When Rb2Hg2ThI6 (C2/m) is calculated with r2SCAN+rVV10, the electron occupation of the 4p subshell per rubidium atom is 6.0, the rubidium 4p band centre (filled states only, valence band top at zero) is -10.79 eV, the electron occupation of the 5d subshell per mercury atom is 10, the mercury 5d band centre (filled states only, valence band top at zero) is -4.70 eV, the electron occupation of the 6d subshell per thorium atom is 2.3 and the electron occupation of the 5f subshell per thorium atom is 0.6.
We ran DFT-r2SCAN on ZrGaGe (Cmcm) and found that its ε2^inter(3 eV) is 20 and its ε2^inter(5 eV) is 12.
We ran DFT-r2SCAN on RaCaOsO6 (P312) and found that its me* is 1.60 mₑ.
Experiment gives SnS2 (berndtite, P-3m1) a bulk modulus of 29 GPa (single crystal, isothermal, linear P-V fit to 5 GPa, static compression). When tin disulfide (SnS₂) (R3̄m, rhombohedral) is calculated with r2SCAN+rVV10, the bulk modulus is 36 GPa.
When ZnNi₂Ba (R3̄m, rhombohedral) is calculated with DFT-r2SCAN, the bulk modulus is 66 GPa.
We ran r2SCAN+rVV10 on PuLaCl₆ (P6̄, hexagonal) and found that its electron DOS effective mass is 8.9 mₑ, its electron effective density of states (Nc) at 300 K is 6.6e+20 cm^-3, its CB1–CB2 separation within the CBM spin channel is 0.09 eV, its ΔE from CBM to opposite-spin CBM is 1.63 eV, its hole effective mass mh* is 41 mₑ and its density of states effective mass of holes is 14 mₑ.
We ran r2SCAN+rVV10 on ZrCe₃K₃S₈ (R3̄m, rhombohedral) and found that its me* is 0.96 mₑ.
When Ir₂Co₃Nb₃ (Pmmm, orthorhombic) is calculated with DFT-r2SCAN, the Nb 4d partial density of states at the Fermi level per eV per Nb atom is 0.66, the Co 3d partial density of states at the Fermi level per eV per Co atom is 0.69 and the Ir 5d partial density of states at the Fermi level per eV per Ir atom is 0.42.
We ran r2SCAN shifted to the HSE06 gap on IrLuSr₃O₆ (R3̄c, rhombohedral) and found that its absorption threshold for vertical transitions at α = 1 μm⁻¹ is 3.90 eV, its calculated offset of the absorption onset above the band gap is 0.14 eV, its absorption threshold for vertical transitions at α = 10 μm⁻¹ is 4.22 eV, its coefficient of direct absorption for 589 nm light is 0.00 per μm and its ideal solar cell efficiency η (thickness L = 0.5 μm, direct absorption) is 0.1 %.
We ran DFT-r2SCAN on Zn₂Cu₃Ca (P6/mmm, hexagonal) and found that its density of states at the Fermi level is 0.35 per eV per atom.
We ran DFT-r2SCAN on Pd₃MgLi₂O₈ (R3̄m, rhombohedral) and found that its Li–O nearest-neighbor distance is 1.95 Å, its Pd–O nearest-neighbor distance is 2.01 Å and its Mg–O nearest-neighbor distance is 2.06 Å.
We ran DFT-r2SCAN on Au₅SrBa₅ (C2/m, monoclinic) and found that its bulk modulus is 26 GPa.
We ran DFT-r2SCAN on Sn₃GaAg₁₂ (P4/mmm, tetragonal) and found that its average volume of silver atoms by Bader partitioning is 18.0 Å3, its average volume of gallium atoms by Bader partitioning is 15.9 Å3 and its average volume of tin atoms by Bader partitioning is 20.6 Å3.
When Au₂SiTe₃ (Imm2, orthorhombic) is calculated with r2SCAN+rVV10, the calculated E_gap with SO coupling is 0.00 eV.
We ran r2SCAN+rVV10 shifted to the HSE06 gap on TlBCl4 (P-421c) and found that its absorption threshold for vertical transitions at α = 1 μm⁻¹ is 5.78 eV, its calculated offset of the absorption onset above the band gap is 0.01 eV, its absorption threshold for vertical transitions at α = 10 μm⁻¹ is 6.04 eV, its coefficient of direct absorption for 589 nm light is 0.00 per μm and its ideal solar cell efficiency η (thickness L = 0.5 μm, direct absorption) is 0.0 %.
When Na2Pu2O7 (P21/m) is calculated with r2SCAN+U, the energy above hull (E_hull) is 0.0 meV per atom and the ρ is 6.88 g cm⁻³.
We ran DFT-r2SCAN on PdRhYSi₂ (I4̄m2, tetragonal) and found that its cell volume per atom is 16.5 A^3/atom.
When C13H13ClCuN2O3 (P-1) is calculated with r2SCAN+rVV10 shifted to the HSE06 gap, the absorption threshold for vertical transitions at α = 1 μm⁻¹ is 3.81 eV, the calculated offset of the absorption onset above the band gap is 0.61 eV, the absorption threshold for vertical transitions at α = 10 μm⁻¹ is 3.92 eV, the coefficient of direct absorption for 589 nm light is 0.00 per μm and the ideal solar cell efficiency η (thickness L = 0.5 μm, direct absorption) is 0.5 %.
When Sn₄La (Imma, orthorhombic) is calculated with DFT-r2SCAN, the elastic shear modulus is 20.8 GPa, the elastic modulus is 55.3 GPa, the Poisson's ratio is 0.33, the ρ is 7.25 g cm⁻³, the bulk modulus is 54.0 GPa and the universal anisotropy index A^U is 1.5.
We ran r2SCAN+rVV10 on SrAu2Te2 (I41/amd) and found that its cell volume per atom is 31.3 A^3/atom.
We ran DFT-r2SCAN on InZnAu₂Ba (I4̄m2, tetragonal) and found that its average volume of barium atoms by Bader partitioning is 26.7 Å3, its average volume of gold atoms by Bader partitioning is 28.7 Å3, its average volume of zinc atoms by Bader partitioning is 17.6 Å3 and its average volume of indium atoms by Bader partitioning is 21.8 Å3.
When Ru₂CoHf₃ (P4/mmm, tetragonal) is calculated with DFT-r2SCAN, the site-resolved magnetic moment (Co) is 1.48 μ_B and the site-resolved magnetic moment (Ru) is 0.06 μ_B.
We ran r2SCAN+rVV10 shifted to the HSE06 gap on KPm2AgS4 (Cmcm) (remark: 4f levels left out) and found that its calculated offset of the absorption onset above the band gap is 0.38 eV, its absorption threshold for vertical transitions at α = 10 μm⁻¹ is 3.46 eV, its coefficient of direct absorption for 589 nm light is 0.00 per μm and its ideal solar cell efficiency η (thickness L = 0.5 μm, direct absorption) is 9.7 %.
We ran r2SCAN+rVV10 on C₈H₁₆N₂O₆ (P2₁/c, monoclinic) and found that its cell volume per atom is 7.8 A^3/atom.
When CaLaAu2 (Amm2) is calculated with DFT-r2SCAN, the Re(ε) at 633 nm is -7.1 and the dielectric loss factor ε″ at 633 nm wavelength is 8.4.
When SrRuGa3 (C2/m) is calculated with DFT-r2SCAN, the magnitude of e²qQ/h at the Ru site is 17.3 MHz and the highest NQR transition frequency for Ru is 5.13 MHz.
We ran DFT-r2SCAN on Ga₄ZnNi (I4/mcm, tetragonal) and found that its C11 is 161 GPa, its C12 is 50.2 GPa, its C13 is 67.0 GPa, its C33 is 189 GPa, its C44 is 27.1 GPa and its C66 is 44.4 GPa.
We ran r2SCAN+U on CoMg₃O₄ (Cmmm, orthorhombic) and found that its Mg–O nearest-neighbor distance is 2.09 Å and its Co–O nearest-neighbor distance is 2.13 Å.
When Ni₂YGe (R3̄m, rhombohedral) is calculated with DFT-r2SCAN, the resistivity × MFP, worst axis is 18.2 ×10⁻¹⁶ Ω m².
We ran DFT-r2SCAN on ScZrMo2C3 (Cm) and found that its Re(ε) at 633 nm is 5.1 and its dielectric loss factor ε″ at 633 nm wavelength is 21.
We ran DFT-r2SCAN on SmO₂H₂Cl (Pnma, orthorhombic) and found that its electron occupation of the 3p subshell per chlorine atom is 5.5 and its chlorine 3p band centre (filled states only, valence band top at zero) is -1.34 eV.
When Ga₄Ir₃MnCa₂ (P4̄m2, tetragonal) is calculated with DFT-r2SCAN, the Ir–Ga nearest-neighbor distance is 2.48 Å, the Mn–Ga nearest-neighbor distance is 2.55 Å and the Ca–Ir nearest-neighbor distance is 3.11 Å.